| compound | symmetry | case | functional | remark | result |
|---|---|---|---|---|---|
| amorphous indium gallium zinc oxide with an atomic ratio of In:Ga:Zn = 4:1:1 | - | In atom (neighbours O at 2.02, 2.04, 2.16 and 2.38 Å; H at 1.78 Å; nearest metal Zn at 3.11 Å; 1.78 Å from the defect) at an O vacancy holding two H (charge 0; as two H on metals; the missing O was bonded to 3 In; nearest metals In at 2.1 Å, In at 2.2 Å, In at 2.2 Å, In at 3.0 Å and In at 3.4 Å) | LAK on r2SCAN geometries | such values missed their lab check, which had only other elements; a learned potential made the glass | ¹¹⁵In NMR quadrupolar coupling parameter C_Q -267 MHz; quadrupole asymmetry parameter η 0.81 |
| iridium monosilicide | #62 | He_i, in equilibrium with helium at 1 bar, assuming no compound precipitates | PBEsol on rescaled r2SCAN geometries | not checked against measurements | common logarithm of the equilibrium He-to-host atom ratio in solid solution at 100 °C -51.4; common logarithm of the equilibrium He-to-host atom ratio in solid solution at 400 °C -31.6; common logarithm of the equilibrium He-to-host atom ratio in solid solution at 800 °C -22.4 |
| fluorinated m-HfO2(001) with 7.6 bridging F/nm² | - | surface Hf atom (bonded to 4 O and 2 F, and to N of the adsorbate; 0.9 Å below the adsorbate-free surface's top heavy atom; one of 2 alike) beside intact adsorbed Hf(NMe2)4, θ = 0.95 nm⁻² | PBEsol ΔSCF on r2SCAN+rVV10 geometries | its lab check passed, but had no case like this; one of several forms of this termination; the surface is metastable, as it has a lower form; its calibration, in a metal, may not carry over; less sure for a transition metal in a compound | Hf 4f7/2 binding energy (referenced to the vacuum level of the adsorbate-free surface, calibrated to one measured line) 22.08 eV |
| clean W(110) | - | ordered monolayer of the carboxylic acid C7H5F9O2 (R-COOH → RCOO* + ½ H2, R = 1H,1H,2H,2H-perfluorohexyl), 2.36 molecules/nm², 1 per cell | r2SCAN+rVV10 on rev-vdW-DF2 geometries | this kind of calculation missed its lab check; such changes were mostly too negative; a carboxylate has bent over, and binds through its carbon too | WF shift vs. uncoated substrate 0.17 eV |
| gallium mononitride | - | Sn_Ga-Mn_Ga associate, charge +1, spin 2, about C1 symmetry, nucleus: Ga with 4 N at 1.94 to 1.95 Å, 3.12 Å from the atom with the most spin, mean of 2 alike | r2SCAN on HSE06 geometries | - | ⁶⁹Ga quadrupolar coupling constant C_Q 3.72 MHz; N↑ − N↓ in the atom's Voronoi cell 0.013 electrons |
| amorphous Ga-Zn oxide (Ga:Zn = 1:2) | - | O atom (bonded to 1 Ga and 3 Zn; to 1 Ga and 2 Zn without the defect; 3.87 Å from the defect) at interstitial H (charge -1; as a hydroxyl; nearest metals Zn at 2.4 Å, Zn at 2.5 Å, Zn at 2.6 Å, Zn at 2.6 Å and Ga at 3.2 Å) | HSE06 on r2SCAN geometries | such values missed their lab check; a learned potential made the glass; metals trap two of the electrons, and in HSE06 such forms are almost never as stable as charge +1; includes a lasting rearrangement of the glass | ¹⁷O C_Q -2.62 MHz |
| amorphous GaZnO_x (Ga/Zn = 2/1) | - | O atom (bonded to 2 Ga and 1 Zn; 2.79 Å from the defect) at an O vacancy holding one H (charge +1; as H on metal; the missing O was bonded to 2 Ga and 1 Zn; nearest metals Ga at 1.7 Å, Zn at 1.8 Å, Ga at 3.0 Å, Zn at 3.3 Å and Ga at 3.5 Å) | LAK on r2SCAN geometries | such values missed their lab check; a learned potential made the glass | ¹⁷O C_Q 4.99 MHz |
| antipolar orthorhombic (Pbca) Hf0.75Zr0.25O2 with Al on 6.25% of the cation sites and compensating vacancies on 1.56% of the O sites | - | stress-free, one quasi-random Hf23Zr7Al2O63 cell | r2SCAN meta-GGA | not checked against measurements | energy referenced to the polar Pca21 structure 1.8 meV per formula unit |